First-principles data

ordered YTe₀.₇₅Se₀.₂₅ (R3̄m, no. 166) by r2SCAN+rVV10 => mean atomic volume 27.6 Å3/atom
CaEu₂TeO₆ (R3̄, no. 148) by DFT (r2SCAN) => mean atomic volume 13.9 Å3/atom
BiZrS₂ (R3̄m, no. 166) by DFT (r2SCAN) => mean atomic volume 24.5 Å3/atom
Mg₃Rh₄Si (I4/mmm, no. 139) by DFT (r2SCAN) => mean atomic volume 13.9 Å3/atom
Rb₅CuP₂ (R3̄m, no. 166) by r2SCAN+rVV10 => mean atomic volume 31.8 Å3/atom
BaAl(PO₄)₂ (P3̄m1, no. 164) by DFT (r2SCAN) => mean atomic volume 13.5 Å3/atom
C₈H₅ClN₂O₂ (P2₁/c, no. 14) by r2SCAN+rVV10 => mean atomic volume 10.5 Å3/atom
La2MgPt3Sn4 (P-4m2) by DFT (r2SCAN) => mean atomic volume 23.2 Å3/atom
Hf₂Co₂Al (Immm, no. 71) by DFT (r2SCAN) => mean atomic volume 15.5 Å3/atom
LaCe₃Pm₂N₆ (C2/m, no. 12) by DFT (r2SCAN) => mean atomic volume 16.7 Å3/atom
K₂TeI₄Cl₂ (C2/m, no. 12) by r2SCAN+rVV10 => mean atomic volume 36.9 Å3/atom
Sc₃PdGa₂ (P4/mmm, no. 123) by DFT (r2SCAN) => mean atomic volume 18.4 Å3/atom
Ti₆Co₅Zn (Immm, no. 71) by DFT (r2SCAN) => mean atomic volume 13.7 Å3/atom
FeAuF₆ (R3̄, no. 148) by r2SCAN+U => mean atomic volume 13.4 Å3/atom
MnPt₂Cu (P4/mmm, no. 123) by DFT (r2SCAN) => mean atomic volume 14.1 Å3/atom
Ca₃Ag₂Al (P4/mmm, no. 123) by DFT (r2SCAN) => mean atomic volume 25.3 Å3/atom